Crystal; Symmetry; Case; Method; Electron affinity [eV]
diamond cubic elemental silicon (0 0 1) surface; Fd-3m, No. 227; H-terminated 8.2 Å slab; HSE06@PBE; 3.38
rock-salt lithium chloride (0 0 1) surface; -; 10.1 Å thick film; LDA; 1.29
wurtzite BP; P63mc; (10-10) surface, 11.0 Å film; PBE; 4.50
zinc-blende indium monobismuthide (1 1 0) surface; -; 4.7 Å thick film; LDA; 3.86
Hg2MgSTe2 (1 0 0) surface; Imm2, No. 44; 8.9 Å thick film; PBE; 4.57
IrO2; Pa-3; (110) surface, 3.4 Å film; r2SCAN; 5.02
TiO; -; (11-20) film, about 8 Å thick, with Si for the outermost Ti; PBEsol; 3.84
SrCaH4; -; (010) film, about 14 Å thick (on the ordered crystal's own axes); LDA; 1.42
AlGa2NP2 (11-20) surface; P3m1, No. 156; 7.3 Å thick film; PBEsol; 4.19
Mg4SSe3 (11-20) surface; P-6m2, No. 187; 8.9 Å thick film; HSE06@PBE; 2.89
titanium disulphide; -; 2D sheet; r2SCAN; 6.04
SSe2TeZn4 (11-20) surface; P3m1, No. 156; 6.0 Å thick film; LDA; 3.56